Computed values

Q: What does r²SCAN give for tungsten digermanide (space group I4/mmm) (-0.5% uniaxial deformation along [110])?
A: The volume is 15 A^3/atom.

Q: What does r²SCAN give for KS8 (space group I4/mmm)?
A: The lowest optical-branch frequency at the BZ center (negative for an imaginary mode) is -243.2 cm⁻¹.